Simulation summary

Formula & Space group & Method & Result \\
\hline
Sr2AsCl & R-3m & LDA & elastic tensor component C13 28.26 GPa; elastic tensor component C33 45.02 GPa; elastic tensor component C44 27.64 GPa; Poisson's ratio (Voigt–Reuss–Hill average) 0.255; longitudinal sound velocity v_l (polycrystalline) 4.088 km/s; shear sound speed (polycrystalline) 2.345 km/s \\
Ti2Fe2Rh2ZnAl & P-4m2 & PBEsol & elastic tensor component C13 154.5 GPa; elastic tensor component C33 319.5 GPa; elastic tensor component C44 106.1 GPa; maximum atom-resolved spin moment 0.179 μ_B; Poisson's ratio (Voigt–Reuss–Hill average) 0.301; longitudinal sound velocity v_l (polycrystalline) 6.408 km/s \\
ordered Mg0.25Zn0.75Se & P3m1, no. 156 & PBEsol & elastic tensor component C13 37.03 GPa; elastic tensor component C33 110.0 GPa; elastic tensor component C44 18.39 GPa; Poisson's ratio (Voigt–Reuss–Hill average) 0.327; longitudinal sound velocity v_l (polycrystalline) 4.369 km/s; shear sound speed (polycrystalline) 2.214 km/s \\
MgTlAlTe4 & I-4 & PBEsol & elastic tensor component C13 20.57 GPa; elastic tensor component C33 40.49 GPa; elastic tensor component C44 19.08 GPa; Poisson's ratio (Voigt–Reuss–Hill average) 0.276; longitudinal sound velocity v_l (polycrystalline) 2.894 km/s; shear sound speed (polycrystalline) 1.610 km/s \\
Ti3Pt2NiSi3 & P3m1, no. 156 & r2SCAN & elastic tensor component C13 108.7 GPa; elastic tensor component C33 312.5 GPa; elastic tensor component C44 77.21 GPa; Poisson's ratio (Voigt–Reuss–Hill average) 0.296; longitudinal sound velocity v_l (polycrystalline) 6.042 km/s; shear sound speed (polycrystalline) 3.250 km/s \\
Cd2Mg4Se3Te3 & P3m1, no. 156 & PBEsol & elastic tensor component C13 29.35 GPa; elastic tensor component C33 68.63 GPa; elastic tensor component C44 11.39 GPa; Poisson's ratio (Voigt–Reuss–Hill average) 0.356; longitudinal sound velocity v_l (polycrystalline) 3.740 km/s; shear sound speed (polycrystalline) 1.768 km/s \\
CdAt2 & I-42d & HISS & elastic tensor component C13 5.82 GPa; elastic tensor component C33 12.06 GPa; elastic tensor component C44 6.58 GPa; Poisson's ratio (Voigt–Reuss–Hill average) 0.225; longitudinal sound velocity v_l (polycrystalline) 1.301 km/s; shear sound speed (polycrystalline) 0.775 km/s \\
Lu2C & R-3m, no. 166 & HISS & elastic tensor component C13 19.96 GPa; elastic tensor component C33 153.5 GPa; elastic tensor component C44 31.25 GPa; Poisson's ratio (Voigt–Reuss–Hill average) 0.228; longitudinal sound velocity v_l (polycrystalline) 4.010 km/s; shear sound speed (polycrystalline) 2.381 km/s \\
Hf2MoPb & P4/mmm, no. 123 & PBEsol & elastic tensor component C13 111.8 GPa; elastic tensor component C33 121.6 GPa; elastic tensor component C44 65.80 GPa; Poisson's ratio (Voigt–Reuss–Hill average) 0.346; longitudinal sound velocity v_l (polycrystalline) 3.676 km/s; shear sound speed (polycrystalline) 1.782 km/s \\
CaMnIrGe2 & I-4m2 & LDA & elastic tensor component C13 93.05 GPa; elastic tensor component C33 194.7 GPa; elastic tensor component C44 62.55 GPa; maximum atom-resolved spin moment 2.440 μ_B; spin-orbit-induced magnetic anisotropy energy (positive for an easy axis) 0.298 meV/atom; magneto-crystalline anisotropy energy (MAE) per volume (positive values favour an easy axis) 2.865 MJ/m³ \\
Co4Ga3Sn & R-3m, no. 166 & r2SCAN & elastic tensor component C13 119.6 GPa; elastic tensor component C33 248.7 GPa; elastic tensor component C44 64.86 GPa; maximum atom-resolved spin moment 0.837 μ_B; Poisson's ratio (Voigt–Reuss–Hill average) 0.321; longitudinal sound velocity v_l (polycrystalline) 5.306 km/s \\
FePt5 & P4/mmm, no. 123 & PBEsol & elastic tensor component C13 211.1 GPa; elastic tensor component C33 350.1 GPa; elastic tensor component C44 84.17 GPa; maximum atom-resolved spin moment 2.882 μ_B; Poisson's ratio (Voigt–Reuss–Hill average) 0.361; longitudinal sound velocity v_l (polycrystalline) 4.362 km/s \\